Crystal, Space group, Functional, Total magnetic moment per atom [μB/atom]
MoGaOCl4, C2, rVV10, 0.14